{"compound": "Si on Ga's site with added H near the interface of Si3N4 on the polar faces of GaN", "system": "0.8 Å into the GaN from interface 1, the Ga face, (0001), of GaN against Si3N4", "method": "DFT (r2SCAN)", "remark": "one site in one model; not checked against measurements", "energy to release H into an interstitial site 4.9 Å into GaN, Fermi level at the GaN conduction-band minimum [eV]": 1.61}